Computed values

| Compound | Case | Method | Remark | Solution energy (relative to the free gas, negative if bound) [eV] |
|---|---|---|---|---|
| amorphous SiO2 | one Ne atom, at one cell's lowest site, centred 3.07 Å from the nearest atom of the undisturbed glass, closest contact Ne to O 3.09 Å | rev-vdW-DF2 on r2SCAN+rVV10 geometries | not checked against measurements; a learned potential made the glass | -0.10 |